rutile TiO2 supercell (8 formula units) containing 1 oxygen vacancy and 2 Sc substituting for Ti, coherent epitaxial (101) film on IrO2, most stable of the arrangements tested, P1 structure, in the ideal rutile frame
functional: DFT (LDA)
remark: not checked against measurements; the film keeps a shear from its dopants' order
lattice constant a: 4.604 Å
lattice constant b: 4.442 Å
lattice constant c: 3.044 Å